{"compound": "InGaAsSb", "space_group": "P3m1, #156", "method": "PBE+D3", "DOS within ~0.2 eV of EF [states/eV per atom]": 0.103}
{"compound": "HgZnSSe(11-20) surface", "space_group": "P3m1, #156", "system": "8.0-Å-thick slab", "method": "PBEsol", "surface energy [J/m2]": 0.15}
{"compound": "WMoSi4", "space_group": "Cmmm", "system": "(010) surface, 7.9 Å film", "method": "AM05", "DOS within ~0.2 eV of EF [states/eV per atom]": 0.503}
{"compound": "Ni2Ge", "space_group": "P63/mmc", "method": "PW91", "remark": "doubtful: it includes the strain energy of another functional's geometry", "E_f [eV/atom]": -0.18, "measured": "Ni2Ge (Pnma): formation enthalpy -26.3 kcal/mol (298 K)"}
{"compound": "MoSi2-type Hf2Cu", "space_group": "I4/mmm, #139", "system": "H_i (q = 0) defect, -0.8% biaxial strain in the (001) plane, 27-atom supercell", "method": "LDA", "DOS within ~0.4 eV of EF [states/eV per atom]": 0.616}
{"compound": "Ba3HfPb2O9", "space_group": "P4/mmm, #123", "system": "Hf_Ba (q = 0) defect (site 2 of 2), 30-atom simulation cell", "method": "r2SCAN", "DOS within ~0.4 eV of EF [states/eV per atom]": 0.105}
{"compound": "TaNb3N4(11-20) surface", "space_group": "P-6m2, #187", "system": "7.4-Å-thick slab", "method": "PBE", "DOS within ~0.2 eV of EF [states/eV per atom]": 0.492}
{"compound": "In2Ga4Se3S3", "space_group": "Cm, #8", "method": "PBE+D3(BJ)", "computed minimum vertical band gap [eV]": 0.855}
{"compound": "LiAg3Cl4", "space_group": "C2/m", "system": "(100) surface, 12.8 Å film", "method": "PBE", "electron affinity (EA) [eV]": 4.32}
{"compound": "TiCoSb", "space_group": "R3m, #160", "system": "Co_Ti (q = 0) defect, biaxially strained by -2% in the (111) plane (ordered-cell indices), supercell of 24 atoms", "method": "PBEsol", "mean radial displacement of the defect's first coordination shell (positive outward) [Å]": -0.012, "maximum atomic displacement in the host lattice [Å]": 0.033}
{"compound": "Cu2Al3(10-10) surface", "space_group": "P-3m1, #164", "system": "3.6-Å-thick slab", "method": "PBE", "surface energy [J/m2]": 1.45}
{"compound": "MoAs(110) surface", "space_group": "I4_1md, #109", "system": "4.7-Å-thick slab", "method": "PET-OMat-S (machine-learned potential)", "surface energy [J/m2]": 1.20}
{"compound": "CrB-type ScSi(001) surface", "space_group": "Cmcm, #63", "system": "7.3-Å-thick slab", "method": "PBE", "remark": "doubtful: it includes the strain energy of another functional's geometry", "surface energy [J/m2]": 1.39}
{"compound": "RuNbO4", "space_group": "Cmmm, #65", "system": "Cl_O defect (next to 2 Nb and 1 Ru), 1/16 substitution", "method": "PBE", "DOS within ~0.4 eV of EF [states/eV per atom]": 0.559}
{"compound": "TiTaRu2(110) surface", "space_group": "Fm-3m, #225", "system": "4.4-Å-thick slab", "method": "PET-OMat-S (machine-learned potential)", "surface energy [J/m2]": 2.14}
{"compound": "BeCd4Se2Te3(010) surface", "space_group": "Cm, #8", "system": "4.3-Å-thick slab", "method": "LAK", "remark": "doubtful: it includes the strain energy of another functional's geometry", "surface energy [J/m2]": 0.24}
{"compound": "Al2PAs", "space_group": "P3m1", "system": "(11-20) surface, 9.8 Å film", "method": "PBE+D4", "valence band maximum below the vacuum level [eV]": 5.62}
{"compound": "chalcopyrite AgGaS2(110) surface", "space_group": "I-42d, #122", "system": "8.0-Å-thick slab", "method": "PBE+D3(BJ)", "remark": "doubtful: it includes the strain energy of another functional's geometry", "surface energy [J/m2]": 0.59}
{"compound": "KMgBi(100) surface", "space_group": "P4/nmm, #129", "system": "12.2-Å-thick slab", "method": "PBE", "valence band maximum below the vacuum level [eV]": 3.52}
{"compound": "Cr8CN3", "space_group": "C222, #21", "method": "PBE", "E_f [eV/atom]": -0.32}
{"compound": "LiBeAs(001) surface", "space_group": "P4/nmm, #129", "system": "12.1-Å-thick slab", "method": "PBE0@PBE", "electron affinity (EA) [eV]": 1.42}
{"compound": "In3Sn", "space_group": "Fm-3m", "method": "PBE+D3", "remark": "doubtful: the cell and its end members may not have kept one structure", "mixing energy relative to In and Sn in the Im-3m structure [meV/atom]": -36.01}
{"compound": "GaAlP2", "space_group": "Pmc21", "system": "(010) surface, 6.7 Å film", "method": "r2SCAN", "valence band maximum below the vacuum level [eV]": 5.74}
{"compound": "CaMgWMoO8", "space_group": "I-4, #82", "method": "PBE", "E_f [eV/atom]": -2.42}